DFT results

A Zn atom (bonded to 4 O at 1.99 to 2.02 Å) in amorphous oxide of Ga and Zn in the atomic ratio 1:5 (no defects, quench #4) was studied in HSE06 on r²SCAN geometries (remark: such values missed their lab check; a learned potential made the glass), where its ⁶⁷Zn quadrupole coupling constant (C_Q) equals -8.2 MHz. an extra Hf atom in amorphous Ta50Si20N30 (relaxed from the largest voids, mean over sites) was studied in PBEsol on r²SCAN geometries (remark: the same calculation in r2SCAN missed its lab check; a learned potential made the glass; other atoms move most in some hops; an estimate, as the glass settled further at some sites; a lower path may be missing; single hops understate the barrier to diffusion), where its E_sol at the saddle point of the easiest hop, referenced to bulk Hf equals 2.01 eV. SiBr₄ on clean monoclinic HfO₂(1̄11) (adsorbed without dissociation, 0.76/nm²) was studied in ωB97M-V//r²SCAN+rVV10 (remark: not checked against measurements; at best metastable, as a reacted form is lower in r2SCAN+rVV10; a bond of the surface opens), where its adsorption energy, negative when adsorption is favourable equals -1.34 eV. An H atom (neighbours Ga at 1.69 Å (which has 3 O), Ga at 1.74 Å (3 O); nearest O at 2.60 and 2.63 Å) at an O vacancy holding one H (charge 0; as H on metal; the missing O was bonded to 2 Ga and 1 Zn; nearest metals Ga at 1.8 Å, Ga at 1.8 Å, Zn at 2.2 Å, Ga at 3.0 Å and Zn at 3.1 Å) in amorphous oxide of Ga and Zn in the atomic ratio 2:1 was studied in r²SCAN (remark: not checked against measurements; a learned potential made the glass; this form is never the stable one in HSE06), where its ¹H Fermi contact hyperfine coupling equals 1.7 MHz, its weakest principal hyperfine coupling to the hydrogen-1 nucleus equals 0.7 MHz, its principal hyperfine parameter A_ii of ¹H (second largest in magnitude) equals 0.8 MHz and its ¹H A-tensor principal value (largest by absolute value) equals 3.7 MHz. An O atom (bonded to 3 Zn; 3.05 Å from the defect) at an O vacancy holding two H (charge +2; as one H on metal and a hydroxyl; the missing O was bonded to 1 Ga and 3 Zn; nearest metals Zn at 1.7 Å, Zn at 2.0 Å, Zn at 2.9 Å, Ga at 3.0 Å and Zn at 3.1 Å) in amorphous oxide of Ga and Zn in the atomic ratio 1:2 was studied in LAK on r²SCAN geometries (remark: such values missed their lab check; a learned potential made the glass; includes a lasting rearrangement of the glass; the sign means little, as η is near 1), where its ¹⁷O quadrupolar coupling constant C_Q equals -3.80 MHz. Magnesium incorporated on the gallium sublattice in corundum-type Ga₂O₃ (charge state +1, free-carrier scattering neglected, defect concentration 1 × 10²⁰ cm⁻³, T = 300 K, RTA) was studied in HSE06 (partly with r²SCAN force constants) + T-matrix and Boltzmann transport (remark: the same calculation in r2SCAN missed its lab check on dopants that give free carriers; the defect's scattering is probably a little low), where its ν at 50% cumulative κ_L equals 2.4 THz and its phonon mean free path at 50% cumulative thermal conductivity equals 55 nm. Within r²SCAN, the Mn–Mn solute pair (both atoms on Al lattice sites) in AlRu in Pm3̄m (CsCl type, 108-site supercell, r = 5.18 Å (lattice-site distance 5.17 Å), 1 common host neighbour, ferromagnetic configuration) (remark: not checked against measurements; the lone Mn would take another site where the host is poor in Ru) is found to have a binding energy E_b (positive values indicate an attractive interaction) of -0.005 eV. The band of the torsion of OH bonded to Hf (one mode per cell) at the reacting site after the step Hf-O-H* + TiCl4 → Hf-O-TiCl3* + HCl (earlier: HfCl4 binds at O-H and loses Cl as HCl, then H2O replaces the grafted group's Cl with OH, releasing HCl (three times)) on (101)-oriented alpha-cristobalite SiO₂ with 4.9 Q3 Si-OH surface sites per nm² (cell area 1.6 nm²) was studied in rev-vdW-DF2 (remark: such values missed their lab check in r2SCAN+rVV10; the product may have lower forms; less sure, as it couples to atoms that were held), where its harmonic frequency equals 322 cm^-1. Within PBEsol ΔSCF on r²SCAN+rVV10 geometries, a surface Zr atom (bonded to 6 O, and to N of the adsorbate; 1.0 Å below the adsorbate-free surface's top heavy atom) beside the adsorbed product of the step O-H* + Zr(NMe2)4 → O-Zr(NMe2)3* + HNMe2 on (001)-oriented monoclinic ZrO₂ after surface hydroxylation (7.5 × 10¹⁴ OH/cm² in bridging sites) (coverage 0.93 × 10¹⁴ cm⁻²) (remark: its lab check passed, but had no case like this; its calibration, in a metal, may not carry over; the product may have lower forms; less sure for a transition metal in a compound) is found to have a binding energy E_b of the zirconium 3d5/2 level with respect to the vacuum level of the surface without adsorbates (calibrated to one measured line) of 186.10 eV. Within HSE06 on r²SCAN+rVV10 geometries, HfO₂:(Y,V) in the polar Pca2₁ phase, on 3.12% and 3.12% of cation sites respectively (no applied stress, one quasirandom Hf₃₀YVO₆₄ supercell, lowest-energy route found for polarity inversion of 32 f.u., path unconstrained) (remark: not checked against measurements; the saddle is unconfirmed) is found to have a polarization reversal barrier of 39.3 meV per formula unit. Within r²SCAN+rVV10, a neutral S atom on C's site in diamond(001)-(2×1):H (1.01 nm² surface cell) (remark: a carrier lies partly on the slab's underside; the dopant has lost some of that site's bonds) is found to have an average sulfur–host bond length (sulfur in the second atomic layer) of 1.81 Å and a mean bond length of S to its host neighbors in the third layer below a dimer row of 1.70 Å. Si₃H₈* → SiH₃SiH₂SiH₂* + H* on Co/Si-terminated CoSi(100) with 1.9 EtCp/nm² preadsorbed (surface cell area 1.56 nm²) was studied in rev-vdW-DF2 (remark: this method missed its lab check on clean surfaces' barriers; it may split as it lands; the barrier may be too low, as DFT didn't follow the whole path), where its intrinsic activation energy of the surface step, from the adsorbed reactant equals 0.48 eV.